When Si migration via O-Si⁴⁺-O at the Si(110)/SiO2 interface (model D, around site 8, Si-O-Si angles 127° and 136°) is calculated with HSE, the defect formation energy E_form, taking the atom in crystalline silicon as the reference is 4.64 eV. We ran HSE06 with spin–orbit coupling on the Ga-doped a-Ti0.50(Si,Ge)0.50/Si0.5Ge0.5 interface (sample 2, dopant on Si site 2 in layer 2, coordination 1 Ti + 2 Ge + 2 Si) and found that its E_seg relative to the bulk is -1.10 eV and its shift in the Schottky barrier for electrons is 0.132 eV. We ran r²SCAN on the Mo Σ3(111) grain boundary with N substituted at the loose site (2× supercell) and found that its average segregation energy per defect is -1.43 eV, its grain boundary formation energy is 1.39 J/m2 and its excess volume per unit area is 0.472 angstrom. When O diffusion via the O-Si⁴⁺-O path in +5.0% strained a-SiO2 (model G, around site 62, ∠Si-O-Si = 130° and 134°) is calculated with HSE, the reaction energy of the hop is -0.560 eV and the activation barrier Ea for the diffusion jump is 1.13 eV. We ran r²SCAN on the antimony atom replacing silicon at site 5 of layer 1, next to 4 Ti and 2 Si atoms, in wide sample 4 of an amorphous Ti0.50(Si,Ge)0.50 contact to Si0.5Ge0.5 and found that its change in volume relative to the undoped structure is 12.4 Å3, its residual energy following removal of the dopant impurity is 0.0019 eV and its absolute residual volume change after dopant removal is 0.067 Å3. We ran a tunnelling model on HSE06 with spin–orbit coupling on the Sb-on-Si defect in atomic layer 2 (site 1, next to 4 Si atoms) of the Si/amorphous Pt0.50Si0.50 junction, sample 4 and found that its decimal logarithm of the specific contact resistivity in ohm cm² is -8.87. When a Σ13(510) GB in W with S_i at site 3 and S_W at the tight site (×2 cell) is calculated with r²SCAN (VASP, on a learned potential's structure, cutoff ev: 450, mesh ang: 32, semicore: True), the average segregation energy per defect is -1.89 eV and the grain boundary formation energy is 1.29 J/m2. We ran kinetic Monte Carlo on the mean of r²SCAN and BEEF-vdW on oxygen on the (0001) face of rhenium after a 12-langmuir dose of O2 at 400 K (remark: a saddle wasn't confirmed) and found that its O coverage is 0.52 ML. When a Σ = 7 (123) copper grain boundary with one carbon solute atom on its most confined substitutional site is calculated with r²SCAN, the excess volume per unit area is 0.436 angstrom and the GB resistance-area product (RA) is 0.521 fΩ m². When Te hopping along O-Si⁴⁺-O in amorphous SiO2, model C (around 1: Si-O-Si 109° and 131°) is calculated with r²SCAN (VASP, relaxed, arrangements: 3), the defect formation energy E_form, taking the atom in crystalline silicon as the reference is 0.38 eV. When the ruthenium (10-12) grain boundary co-doped with oxygen (interstitial site 1), carbon (loose substitutional site) and sulfur (tight substitutional site) is calculated with LDA (CP2K, on a learned potential's structure, grid ry: 600, mesh ang: 28, transmission mesh ang: 130), the GB resistance-area product (RA) is 1.070 fΩ m². We ran r²SCAN (VASP, free layers: 2, k points: 12, layers: 4) on O on Al/Rh/Al(111) (ε = +2%) and found that its adsorption energy ΔE_O at θ = 1/4 ML is -4.54 eV and its adsorbate-induced work function change at 1/4 ML is 0.27 eV. When Ga for Si in plane 1 (site 5, with 2 Ti and 3 Si as neighbours) at a contact of amorphous Ti0.50Si0.50 on Si, wide sample 9 is calculated with r²SCAN (VASP, unrelaxed, k points: 3), the E_seg relative to the bulk is -1.06 eV and the shift in the Schottky barrier for electrons is 0.062 eV. We ran r²SCAN (CP2K, relaxed) on B migration in charge state +1 along the Si⁰–Si²⁺–O path at the Si(001)/SiO2 interface (model A, entry 12, Si–Si bond length 2.33 Å, Si–O–Si bond angle 138°) and found that its reaction energy of the hop is -0.420 eV. When the formation of H3Si–Si(OH)(NH2)–SiH3 from Si(OH)(NH2) and H3Si–SiH3 by insertion is calculated with CCSD(T) at the basis limit, the activation barrier for insertion is 112.20 kJ mol⁻¹ and the ΔrE is -102.71 kJ mol⁻¹. We ran PET-MAD (a learned potential) on H hopping along Si¹⁺-Si²⁺-O at a Si(110)/SiO2 interface, model H (entry 51: Si-Si 2.36 Å, Si-O-Si 144°) and found that its activation barrier Ea for the diffusion jump is 1.56 eV. We ran r²SCAN (VASP, unrelaxed, k points: 4) on the phosphorus impurity occupying germanium site 3 in plane 2, surrounded by 1 Ge and 3 Si, at an amorphous Ti0.33(Si,Ge)0.67 contact on Si0.5Ge0.5 (sample 3) and found that its E_seg relative to the bulk is -0.71 eV and its shift in the Schottky barrier for electrons is -0.610 eV. When a Σ11(113) grain boundary in Mo with S at interstitial site 3 and a vacancy at the most open host site is calculated with PET-MAD (a learned potential), the average segregation energy per defect is -0.3 eV and the excess volume per unit area is 1.23 angstrom.